DFT results

[r²SCAN+rVV10] Rb2Pb2Te3 in Pnma, No. 62, neutral V_{Te} center, Te-rich: E_f = 2.06 eV
[r2SCAN meta-GGA] LaMnSi2(150) in Cmcm, No. 63: workfunction = 3.62 eV
[r2SCAN meta-GGA] CdZn7O8 in P3m1, No. 156: formation energy per atom = -1.57 eV atom⁻¹
[r2SCAN meta-GGA] Ni5Zn2Si in I4/mmm: magnetic moment = 0.00 μ_B/atom
[r²SCAN+D4] tetraarsenic trisulfide(0001) in R-3m, No. 166: γ_surf = 0.13 J/m2
[HSE06 hybrid DFT] Hf2TiN2 in C2/m, No. 12: calculated bandgap = 0.00 eV
[DFT-LDA] calcium tetraboride(001) in P4/mbm, No. 127: workfunction = 3.08 eV
[r²SCAN+U, scaled to measurement] Mg7Al22O40 in Cm, ion: Mn2+: Mn²⁺ emission energy (r2SCAN+U) = 2.275 eV